Computed values

| compound | case | functional | remark | initial-state Bader charge of O (no core hole) [e] | net Bader charge of the core-ionized oxygen atom, core-hole charge included [e] |
|---|---|---|---|---|---|
| hydroxylated wurtzite ZnO(10-10), with 3.0 terminal OH, 3.0 bridging OH and 3.0 H2O per nm² | surface O atom (bonded to H and Zn, and to B of the adsorbate; donating an H bond to O; level with the adsorbate-free surface's top heavy atom) beside the adsorbed product of the step O-H* + BCl3 → O-BCl2* + HCl, coverage 0.75 per nm² | r2SCAN on r2SCAN+rVV10 geometries | the product may have lower forms | -1.43 | -0.87 |